Within r2SCAN ΔSCF on r2SCAN+rVV10 geometries, a surface In atom (bonded to 5 O, and to Cl of the adsorbate; 0.8 Å below the adsorbate-free surface's top heavy atom; one of 2 alike) beside reacted SiCl4 (split into Cl3Si (on O) and Cl (on In)) on bare (111) slab of bixbyite-phase In2O3 (at a coverage of 0.56/nm²) (remark: its lab check passed, but had no case like this; other products may be lower) is found to have an In 3d5/2 binding energy shift relative to the substrate peak of -0.03 eV, an initial-state component of the In 3d5/2 binding energy shift with respect to the substrate line of -0.14 eV and a screening component of the substrate-referenced indium 3d5/2 binding-energy shift of 0.11 eV.
Within HSE06 ΔSCF on r2SCAN+rVV10 geometries, a surface In atom (bonded to 2 P, and to O of the adsorbate; 0.6 Å below the adsorbate-free surface's top heavy atom) beside reacted RuO4 (split into O3Ru (on In and P) and O (on In and P)) on bare InP(110) (coverage 0.68 per nm²) (remark: its lab check passed, but had no case like this; other products may be lower) is found to have an In 3d5/2 binding energy shift relative to the substrate peak of 0.87 eV.
An In atom (bonded to 3 C, and to O of the surface) of intact adsorbed InMe3 on a-Si2N2O carrying 1.7 NH2, 3.4 OH and 3.4 NH groups per square nanometre (at a coverage of 0.85/nm²) was studied in HSE06 ΔSCF on r2SCAN+rVV10 geometries (remark: not checked against measurements; one small patch, and a learned potential made the glass; the surface is metastable, as it has a lower form), where its In 3d5/2 core-level shift vs. In bonded to 3 C in gas-phase TMIn equals -1.65 eV.
An In atom (in C2H6In; bonded to 2 C, and to As of the surface) of the adsorbed product of the step InMe3 → InMe2* + Me* on clean InAs(110) slab (at a coverage of 0.64/nm²) was studied in HSE06 ΔSCF on r2SCAN+rVV10 geometries (remark: its lab check passed, but had no case like this; the product may have lower forms), where its In 3d5/2 binding energy shift relative to the substrate peak equals 0.63 eV.
An In atom (in CH3In; bonded to C, and to Cl and Si of the surface) of reacted InMe3 (split into CH3ClIn (with Cl from the slab, on Si) and C2H6 (with no bond to the surface)) on dimerized (100) surface of Si0.5Ge0.5 with (2×1) periodicity and one chlorine atom adsorbed on each dimer atom (at a coverage of 0.82/nm²) was studied in HSE06 ΔSCF on r2SCAN+rVV10 geometries (remark: not checked against measurements; one random arrangement of the alloy; other products may be lower), where its In 3d5/2 core-level shift vs. In bonded to 3 C in gas-phase TMIn equals -0.17 eV.
An In atom (in C2H6In; bonded to 2 C, and to 2 O of the surface) of the adsorbed product of the step O-H* + InMe3 → O-InMe2* + CH4 on hydroxylated monoclinic HfO2(-111), with 2.3 terminal OH and 2.3 bridging OH per nm² (coverage 0.76 per nm²) was studied in PBEsol ΔSCF on r2SCAN+rVV10 geometries (remark: not checked against measurements; the product may have lower forms), where its In 3d5/2 core-level shift vs. In bonded to 3 C in gas-phase TMIn equals -0.98 eV.
Within HSE06 ΔSCF on r2SCAN+rVV10 geometries, an In atom (bonded to 3 C, and to O of the surface) of intact adsorbed InMe3 on clean monoclinic ZrO2(-111) slab (at a coverage of 0.75/nm²) (remark: not checked against measurements) is found to have an In 3d5/2 core-level shift vs. In bonded to 3 C in gas-phase TMIn of -1.69 eV.